Computed values

Compound	System	Method	Remark	¹⁷O NMR quadrupolar coupling parameter C_Q [MHz]
a-InGaZnO$_4$ (low density, 5.53 g/cc)	O atom (bonded to 2 In and 2 Zn; 3.42 Å from the defect) at an O vacancy holding two H (charge 0; as two H on metals; the missing O was bonded to 3 In and 1 Ga; nearest metals Ga at 1.9 Å, In at 2.3 Å, In at 2.4 Å, In at 2.8 Å and In at 3.6 Å)	HSE06 on r2SCAN geometries	such values missed their lab check; a learned potential made the glass; includes a lasting rearrangement of the glass	2.78